crystal & symmetry & theory & remark & result \\
\hline
SrCr$_2$C$_2$ & I4/mmm, #139 & HISS & doubtful & atomic volume 15.2 Å³/atom \\
trigonal IrAgTl₂Cl₆ & P3̄m1, No. 164 & DFT-HSE06 & - & mass per unit volume 5.165 g/cc; nearest-neighbor distance averaged over all atoms 2.571 Å; lattice parameter a 7.070 Å; unit cell dimension c 6.844 Å; average distance from the Tl site to its 9 nearest neighbors 3.448 Å \\